r²SCAN+rVV10 run on silicon monophosphide (SiP), Al substitutional on Si (Al_Si) in a sheet, substituted fraction x = 1/32 finished: net spin magnetic moment per cell = 1 μB, maximum spin magnetic moment on a single atom = 0.080 μB
HSE06 run on Cd2Nb2O7 (space group C2/m) finished: calculated band gap E_g = 4.82 eV
HSE06 run on Cd5S2Se3 (space group C2), (100) surface, 14.2 Å thick finished: average nearest-neighbour interatomic distance = 2.505 Å, distance between the top and bottom atomic planes of the slab = 13.90 Å, shortest interatomic distance = 2.335 Å
r2SCAN run on ThPo2Br2 (space group C2/m), (110) surface, 11.8 Å thick finished: electron work function = 5.25 eV
r2SCAN run on BaSnCuSe3 (space group P21/m), (010) surface, 8.3 Å film finished: average nearest-neighbour interatomic distance = 2.609 Å, distance between the top and bottom atomic planes of the slab = 6.357 Å, shortest interatomic distance = 2.370 Å
r2SCAN run on Co4NiCu (space group R3), Al substituting for Co (next to 6 Co, 3 Cu and 3 Ni), 1 in 16 finished: substitutional energy = -0.93 eV
mBEEF run on Ca6IrAg5 (space group C2/m), Pt substitutional on Ag (Pt_Ag) (next to 8 Ca), substituted fraction x = 1/15 finished: D(E) averaged from about 0.4 eV below to about 0.4 eV above E_F = 0.519 states/eV per atom
HSE06 run on Zr6RuBi2 (space group P31m), Ta substituting for Zr (13-fold site), 1 in 18 (remark: doubtful: the cell isn't fully relaxed) finished: substitutional energy = 1.40 eV